First-principles data

Within DFT-r2SCAN, Ba3BiNaO6 (space group R-3c) (at 300 K) is found to have a lattice thermal conductivity κL of 3.2 W/m-K, a κ_lat without phonon-isotope scattering of 3.2 W/m-K, a phonon thermal conductivity for a grain size of 100 nm of 2.3 W/m-K, a thermal diffusivity due to phonons of 1.5 mm²/s, a CV of 2.09 MJ/(m³ K) and a heat-capacity-weighted relative anharmonic linewidth (% of phonon frequency) of 2.8.